At the r²SCAN level, tetragonal Ca2Pd4AgGa3 (P-4m2, no. 115) shows a R at λ = 450 nm of 53 %, a R at λ = 550 nm of 67 %, a R at λ = 633 nm of 70 % and a R at λ = 650 nm of 70 %.